Computed values

With SG4, we obtain for CsInSe₂ [I4̄m2] (remark: without LO-TO splitting) a highest-frequency Γ mode without LO–TO splitting of 217 1/cm.
With PBEsol, we obtain for RbRhTe2 [R-3m] (on the lattice of KRhTe2) (remark: without LO-TO splitting) a highest-frequency Γ mode without LO–TO splitting of 205 1/cm.
Calculations on LaMnCo2 [R-3m] with SevenNet-0 (machine-learned potential) (remark: without LO-TO splitting) yield a highest-frequency Γ mode without LO–TO splitting of 227 1/cm.
With MACE-MPA-0 (machine-learned potential), we obtain for MgCdSe2 [R3m] (remark: without LO-TO splitting) a highest-frequency Γ mode without LO–TO splitting of 293 1/cm.
With r2SCAN, we obtain for Y₂ScRh₃Ni₃In₃ [Imm2] (biaxial ε_∥ = -0.5%, (010) plane) (remark: without LO-TO splitting) a highest-frequency Γ mode without LO–TO splitting of 239 1/cm.
With MACE-MPA-0 (machine-learned potential), we obtain for RhSn₂ [I4/mcm] (biaxial ε_∥ = -1%, (001) plane) (remark: without LO-TO splitting) a highest-frequency Γ mode without LO–TO splitting of 167 1/cm.
Calculations on CH₂ClF [P2₁] with HSE06+D3 (remark: without LO-TO splitting) yield a highest-frequency Γ mode without LO–TO splitting of 3212 1/cm.
Calculations on B₃N₂P [I4̄m2] (biaxial ε_∥ = -0.75%, (110) plane) with PBEsol (remark: without LO-TO splitting) yield a highest-frequency Γ mode without LO–TO splitting of 1046 1/cm.
With r2SCAN, we obtain for Ag₂PbGeCl₆ [R3] (remark: without LO-TO splitting) a highest-frequency Γ mode without LO–TO splitting of 265 1/cm.
Calculations on TiCo2Pt [P4/mmm] (-0.75% biaxial strain in the (001) plane) with PBEsol (remark: doubtful: the cells may be in different spin or electronic states, so their differences needn't come from the stated change; without LO-TO splitting) yield a highest-frequency Γ mode without LO–TO splitting of 264 1/cm.
With HSE06, we obtain for BaSiN2 [I-42d] (remark: without LO-TO splitting) a highest-frequency Γ mode without LO–TO splitting of 1004 1/cm.
With PBEsol, we obtain for MoWAl₄ [Cmmm] (remark: without LO-TO splitting) a highest-frequency Γ mode without LO–TO splitting of 337 1/cm.